Simulation summary

Crystal; Space group; System; Method; Remark; Result
δ1-molybdenum mononitride; -; -; r2SCAN meta-GGA; doubtful: it includes the strain energy of another functional's geometry; energy relative to the P63/mmc structure 92.09 meV/atom
NbC; P3m1; -; DFT (PBEsol); -; density of states within about 0.2 eV of the Fermi level 0.767 states/eV per atom
LiNbSe3; R-3c; -; r2SCAN meta-GGA; -; "lattice constant a 6.768 Å; lattice constant c 17.09 Å; density 4.948 g/cm³; mean distance to the nearest neighbour 2.533 Å"
B2 cobalt monoaluminide; -; +2% uniaxial strain along [111], other dimensions held; MACE-MPA-0 (machine-learned potential); without LO-TO splitting; highest zone-center phonon frequency 282 cm⁻¹